First-principles data

crystal  space group  system  theory  result
Pd2NiSi4  C2/m  -0.8% uniaxial strain along [100]  DFT-r2SCAN  distance from Si to its farthest first-shell neighbor 2.510 Å; average strain perpendicular to the loading direction 0.295 %
TaTi3C2Si2  Pmm2  at 6 GPa  DFT-r2SCAN  distance from Si to its farthest first-shell neighbor 3.044 Å; change in cell volume -3.372 %
ZnSiO3 (zinc metasilicate)  Ibam  uniaxially strained by +2% along [001]  DFT-r2SCAN  distance from Si to its farthest first-shell neighbor 1.635 Å; average strain perpendicular to the loading direction -1.015 %
Ti2V2Si2C  Cm  pressurized to 6 GPa  DFT-r2SCAN  distance from Si to its farthest first-shell neighbor 3.069 Å; change in cell volume -3.715 %
Pd3Si4  C2/m  biaxial ε∥ = +2%, (001) plane  DFT-r2SCAN  distance from Si to its farthest first-shell neighbor 2.782 Å; εzz (z normal to the (001) plane) -1.991 %
Ge3Si  P21/m  biaxial ε∥ = -2%, (001) plane  DFT-r2SCAN  distance from Si to its farthest first-shell neighbor 2.403 Å; εzz (z normal to the (001) plane) 0.850 %
Cu2SiSe3  Cc  +2.25% biaxial strain in the (010) plane  DFT-r2SCAN  distance from Si to its farthest first-shell neighbor 2.449 Å; εzz (z normal to the (010) plane) -1.556 %
Hf3Si3N8  C2  +1% biaxial strain in the (001) plane  DFT-r2SCAN  distance from Si to its farthest first-shell neighbor 1.863 Å